{"compound": "rutile SnO2", "system": "substitutional Au impurity at the Sn site (AuSn), charge -1, spin 1, about D2h symmetry, nucleus: Sn with 6 O at 2.02 to 2.08 Å, 3.2 Å from the atom with the most spin, mean of 2 alike", "method": "DD-PBE0 on HSE06 geometries", "remark": "the ground state is unsure; the isotropic part lacks core polarization", "a_iso(¹¹⁹Sn) [MHz]": 79.3, "axial component b of the tin-119 hyperfine tensor (A∥ = A_iso + 2b) [MHz]": -3.71}